Formula & Case & Functional & Remark & Length of the O–Si bond [Å] & Bond length from surface O to adsorbate O [Å] \\
\hline
α-quartz SiO$_2$(10$\bar{1}$0) (vicinal silanol density 7.6 nm⁻²) & surface O atom (bonded to Si, and to O of the adsorbate; 2.2 Å below the adsorbate-free surface's top heavy atom) beside adsorbed atomic O, adsorbate coverage of 0.76 per nm² & r²SCAN+rVV10 & at best metastable, as a reacted form is lower; a bond of the surface opens & 1.66 & 1.49 \\